We ran optB88-vdW//rev-vdW-DF2 on the reaction SiHCl3* → SiHCl2* + Cl* on Si-terminated PtSi(011) (axes b < a < c) precovered with 3.8 CH3 per nm² (1.58 nm² cell) (remark: not checked against measurements) and found that its energy of reaction with all species adsorbed separately is -1.36 eV.
We ran optB88-vdW//rev-vdW-DF2 on the reaction Ni(tmeda)(C2H5)Cl* → Ni(tmeda)(C2H4)Cl* + H* on Al-terminated NiAl(100) (tmeda: tetramethylethylenediamine) (remark: this method puts whole depositions too far uphill; a bond is so stretched that an adsorbate may be little more than its pieces; a pose with a barely broken bond is lower) and found that its energy of reaction with all species adsorbed separately is -1.11 eV.
When the reaction Hf(CH3)* → Hf(CH2)* + H* on Hf/N-terminated HfN(100) is calculated with optB88-vdW//rev-vdW-DF2 (remark: this method puts whole depositions too far uphill), the energy of reaction with all species adsorbed separately is -0.23 eV.
When the reaction N-H* + N-Ti(OiPr)3* → (N)2Ti(OiPr)2* + iPrOH (later ligand exchange; following N-H* + Ti(OiPr)4 → N-Ti(OiPr)3* + iPrOH; the grafted Ti is bonded to one NH of the surface) on β-Si3N4(0001) with 6.0 NH2 and 6.0 NH per nm² (1.50 nm² cell) is calculated with HSE06-D3(BJ)//r2SCAN+rVV10 (remark: not checked against measurements), the ΔE_r (to separated products, best site found) is 1.19 eV.
When the reaction H2* → 2 H* on Al-terminated RuAl(100) precovered with 7.4 CH3 per nm² (1.07 nm² cell) is calculated with r2SCAN+rVV10//rev-vdW-DF2 (remark: not checked against measurements; a stray imaginary mode, so a lower structure may lie near), the energy of reaction with all species adsorbed separately is -1.02 eV.
When PH₃* dissociation to PH₂* + H* at the (111) surface of copper is calculated with rev-vdW-DF2 (remark: not checked against measurements), the energy of reaction with all species adsorbed separately is -0.14 eV.
When the reaction CH3CH2I* → CH3CHI* + H* on Rh(111) precovered with 3.0 CH2CHCH2 per nm² (1.01 nm² cell) is calculated with rev-vdW-DF2 (remark: not checked against measurements; the layer rearranges into a higher form than its reference, and a lower one may exist; an adsorbed state may be short-lived), the energy of reaction with all species adsorbed separately is 0.28 eV.
When the reaction In-O + HCl → In-Cl + H-O of one molecule with one In-O bond in amorphous In₂O₃ network (at one 2.27 Å bond picked as typical, with the attacked In bonded to 5 O, and the leaving O to 4 In at angles of 89°, 92° and 115° to the bond) is calculated with rev-vdW-DF2 on r2SCAN+rVV10 geometries (remark: the same calculation in r2SCAN+rVV10 missed its lab check on reaction energies; a learned potential made the glass; other bonds change too; the search is unsure in glasses with a metal; the molecule falls apart with no barrier), the overall reaction energy from the free gas molecule and guest-free glass to the product (negative if downhill) is 1.46 eV.
When the reaction SiH2Cl2 → SiH2Cl* + Cl* (dissociative adsorption) on bare anatase TiO2(101) (1.16 nm² cell) is calculated with RPBE//r2SCAN+rVV10 (remark: not checked against measurements; other bonds change too), the relative energy of the product (non-interacting reactants taken as zero) is -0.01 eV.
When the reaction SiH2Cl2* → SiH2Cl* + Cl* on Co/Si-terminated CoSi(100) precovered with 1.9 (EtCp) per nm² (1.56 nm² cell) is calculated with optB88-vdW//rev-vdW-DF2 (remark: not checked against measurements; it may split as it lands), the energy of reaction with all species adsorbed separately is -0.02 eV.
When the reaction Hf-O + H2 → Hf-H + H-O of one molecule with one Hf-O bond in amorphous HfAl₂O₅ network (at one 1.93 Å bond picked for a low transition state, with the attacked Hf bonded to 7 O, and the leaving O to 2 Hf at an angle of 150° to the bond) is calculated with rev-vdW-DF2 on r2SCAN+rVV10 geometries (remark: the same calculation in r2SCAN+rVV10 missed its lab check on reaction energies; a learned potential made the glass; the search is unsure in glasses with a metal; the attacked bond doesn't fully break), the overall reaction energy from the free gas molecule and guest-free glass to the product (negative if downhill) is 1.24 eV.
We ran r2SCAN+rVV10 on the reaction O-H* + O-Zr(NMe2)3* → (O)2Zr(NMe2)2* + HNMe2 (later ligand exchange; following O-H* + Zr(NMe2)4 → O-Zr(NMe2)3* + HNMe2; the grafted Zr is bonded to one O and two OH of the surface) on hydroxylated hexagonal La₂O₃(0001) (10.0 OH nm⁻²) (1.20 nm² cell) (remark: not checked against measurements) and found that its overall reaction energy, products separated is 0.25 eV, its pre-desorption reaction energy (to adsorbed products) is -0.47 eV and its desorption energy of the gaseous product is 0.72 eV.
We ran r2SCAN+rVV10//rev-vdW-DF2 on the reaction N2H4* → NH2NH* + H* on Ir(111) precovered with 1.9 hfac per nm² (1.61 nm² cell, hfac: hexafluoroacetylacetonate) (remark: not checked against measurements) and found that its energy of reaction with all species adsorbed separately is 0.17 eV.
When the reaction MoOCl4* + SiI3* → MoOCl3* + SiClI3* on Si-terminated Mo5Si3(110) is calculated with r2SCAN+rVV10//rev-vdW-DF2 (remark: this method puts whole depositions too far uphill; a bond is so stretched that an adsorbate may be little more than its pieces), the energy of reaction with all species adsorbed separately is -0.99 eV.
We ran optB88-vdW//rev-vdW-DF2 on the reaction AlH(Cp)* → Al(Cp)* + H* on Al-terminated Ni2Al3(10-11) (remark: this method puts whole depositions too far uphill) and found that its energy of reaction with all species adsorbed separately is 0.00 eV.
When the etch step (*Si)2SiCl2 → the surface without it + SiCl2(g) (SiCl2 leaving; once the site has reacted with 1 HCl) on chlorine-passivated Si₀.₅Ge₀.₅(100)-2×1 surface with a single Cl bonded to every dimer atom (at the Si that starts bonded to Cl at 2.06, Cl at 2.07, Si at 2.36 and Si at 2.38 Å, whose 2.36 Å bond breaks, whose 2.38 Å bond breaks, 1.22 nm² cell) is calculated with rev-vdW-DF2//r2SCAN+rVV10 (remark: r2SCAN+rVV10 missed its lab check on desorption; includes the strain of a crowded layer; one random arrangement of the alloy; other bonds change too), the ΔE for the reaction giving separated products is 2.44 eV and the desorption energy of the gas-phase product is 0.75 eV.
We ran optB88-vdW//rev-vdW-DF2 on the reaction Ni(Me-amd)2* + H* → Ni(Me-amd)* + HMe-amd* on Ni(111) (HMe-amd: N,N'-dimethylacetamidine, Me-amd: N,N'-dimethylacetamidinate) (remark: this method puts whole depositions too far uphill) and found that its energy of reaction with all species adsorbed separately is 0.45 eV.
We ran rev-vdW-DF2 on the reaction CoCp2* + O* → Co(Cp)* + cyclo[CH(O)CHCHCHCH]* on Co(0001) (remark: this method puts whole depositions too far uphill) and found that its energy of reaction with all species adsorbed separately is -0.43 eV.
When the reaction Si-C + HBr → Si-Br + H-C of one molecule with one Si-C bond in a-SiC:H with 42 at.% H (modeled as Si₄₀C₄₄H₆₀) (at one 1.89 Å bond picked for a low product, with the attacked Si bonded to 4 C, and the leaving C to 1 H and 3 Si at angles of 84°, 113° and 116° to the bond) is calculated with PBE0-D3(BJ) on r2SCAN+rVV10 geometries (remark: the same calculation in r2SCAN+rVV10 missed its lab check on reaction energies; the glass is a bond-switching model), the overall reaction energy from the free gas molecule and guest-free glass to the product (negative if downhill) is -1.64 eV.
When the reaction O-H* + Ga(NMe2)3 → O-Ga(NMe2)2* + HNMe2 (first ligand exchange) on hydroxylated rutile SnO₂(110) with 4.7 terminal OH and 4.7 μ-OH per nm² (1.29 nm² cell) is calculated with HSE06-D3(BJ)//r2SCAN+rVV10 (remark: not checked against measurements; a structure isn't fully relaxed; charge probably enters the slab's conduction band, so it's sensitive to the k-mesh and method; sensitive to the slab's thickness), the reaction energy at the most stable site found, from separated reactants to separated products is -1.14 eV.
We ran RPBE//r2SCAN+rVV10 on the reaction CH3* + H* → CH4(g) (recombinative desorption) at two top atoms that face each other across a trough (Si-CH3 and Si-H) on Si(110) with H termination away from the reaction site (1.25 nm² cell) (remark: not checked against measurements) and found that its overall reaction energy, products separated is 1.48 eV, its pre-desorption reaction energy (to adsorbed products) is 1.53 eV and its desorption energy of the gaseous product is -0.05 eV.
We ran r2SCAN+rVV10//rev-vdW-DF2 on SiH₂Br₂_ad → SiH₂Br_ad + Br_ad on the (010) facet of ScSi terminated by both Sc and Si (axis lengths c < a < b) (remark: not checked against measurements; an adsorbate has partly split; a bond is so stretched that an adsorbate may be little more than its pieces) and found that its energy of reaction with all species adsorbed separately is -0.82 eV.
When the etch step (*O)3Si(OH) + HF(g) + NH3(g) → (*O)3SiF + H2O(g) + NH3(g) (HF replacing OH, with NH3 as the proton's relay) on TMS-functionalized amorphous SiO₂ with 2.1 O-TMS groups/nm² and 2.1 OH groups/nm² (at the Si that starts bonded to O at 1.60, O at 1.61, O at 1.62 and O at 1.65 Å, whose 1.62 Å bond breaks, 1.45 nm² cell) is calculated with rev-vdW-DF2//r2SCAN+rVV10 (remark: not checked against measurements; one patch of a glass that a learned potential made; one site of one small amorphous model), the reaction energy from separated reactants to separated products is -0.10 eV, the relative energy of the adsorbed product state (separated reactants = 0) is -1.27 eV and the total desorption energy of the two gaseous products is 1.18 eV.
We ran optB88-vdW//rev-vdW-DF2 on cyclo[C(CH₂CH₃)(SiH₂)CHCHCHCH]* → cyclo[C(CH₂CH₃)(SiH)CHCHCHCH]* + H* on Co/Si-terminated CoSi₂(110) (remark: not checked against measurements) and found that its energy of reaction with all species adsorbed separately is 0.07 eV.